DFT results

* Rb₂PtC₂ (P3̄m1): r2SCAN shifted to the HSE06 gap+SOC optical absorption edge at 10 μm⁻¹ (direct transitions only) 1.94 eV, direct absorption coefficient at 589 nm 15 per μm
* C₂₈H₁₂F₄N₄O₂S₂ (P1̄): r2SCAN+rVV10 shifted to the HSE06 gap optical absorption edge at 10 μm⁻¹ (direct transitions only) 1.09 eV, direct absorption coefficient at 589 nm 17 per μm
* Ca₁₃Sc₆F₄₃ (R3): r2SCAN shifted to the HSE06 gap optical absorption edge at 10 μm⁻¹ (direct transitions only) 0.78 eV
* cesium hexabromotungstate(IV) (Fm3̄m): r2SCAN+U+rVV10 shifted to the HSE06 gap optical absorption edge at 10 μm⁻¹ (direct transitions only) 3.41 eV
* K2UOSe3 (Immm): r2SCAN shifted to the HSE06 gap+SOC optical absorption edge at 10 μm⁻¹ (direct transitions only) 1.82 eV
* Cs₂Pb₃ (C2/c): r2SCAN shifted to the HSE06 gap optical absorption edge at 10 μm⁻¹ (direct transitions only) 0.42 eV
* Gd₃BiO₃ (C2/m): r2SCAN shifted to the HSE06 gap optical absorption edge at 10 μm⁻¹ (direct transitions only) 2.08 eV
* K2NpSnSe4 (P2/m): r2SCAN+rVV10 shifted to the HSE06 gap optical absorption edge at 10 μm⁻¹ (direct transitions only) 2.96 eV